Task: estimate the DFT-r2SCAN result for the Ti-Ni-Ga compound TiNi<sub>6</sub>Ga (P4/mmm).
Answer: ε<sub>2</sub> at 0.5 eV excluding the intraband (Drude) term 22, ε<sub>2</sub> at 0.75 eV excluding the intraband (Drude) term 42, ε<sub>2</sub> at 1 eV excluding the intraband (Drude) term 56, ε<sub>2</sub> at 1.25 eV excluding the intraband (Drude) term 54, ε<sub>2</sub> at 1.5 eV excluding the intraband (Drude) term 49 and ε<sub>2</sub> at 2 eV excluding the intraband (Drude) term 33

Task: estimate the DFT-r2SCAN result for MoFePt2 (I4/mmm).
Answer: Mo 4d PDOS at E<sub>F</sub> (states/eV/Mo atom) 0.86, Fe 3d PDOS at E<sub>F</sub> (states/eV/Fe atom) 0.58 and Pt 5d PDOS at E<sub>F</sub> (states/eV/Pt atom) 0.31